We ran hybrid DFT (HSE06) on a Zn dopant on a Si site in a-SiN1.333 (mean across sites) (remark: this method missed its lab check in oxides; a learned potential made the glass) and found that its vertical level above valence band (charge -1 to -2) is 1.89 eV and its vertical level below conduction band (charge -1 to -2) is 2.32 eV.

When Br on O's site in amorphous ZrO2 (mean over sites) is calculated with hybrid DFT (HSE06) (remark: this method missed its lab check; a learned potential made the glass; only 2 of 6 sites gave a value), the vertical level above valence band (charge -1 to 0) is 3.87 eV and the vertical level below conduction band (charge -1 to 0) is 1.38 eV.

We ran DFT (r2SCAN) on amorphous Mo52W33B15 (remark: a learned potential made the glass) and found that its Kubo-Greenwood resistivity at 300 K is 134 μΩ cm.

When amorphous germanium-antimony-tellurium (10 at.% Ge, 36 at.% Sb and 54 at.% Te) is calculated with r²SCAN+rVV10 (remark: a learned potential made the glass; this method failed its lab check; its conductivities tend to be low), the Allen-Feldman thermal conductivity at 300 K is 0.153 W/(m K) and the thermal diffusivity at 300 K is 0.130 mm²/s.